Calculated properties

At the vdW-DF2 level, Sr3SnO4 [Amm2] shows a lowest zone-center optical phonon frequency (negative if imaginary) of -200.1 cm-1.
At the GGA-PBEsol level, L12 InPt3 (+2.4% [001] uniaxial strain) shows a lowest zone-center optical phonon frequency (negative if imaginary) of 97.41 cm-1.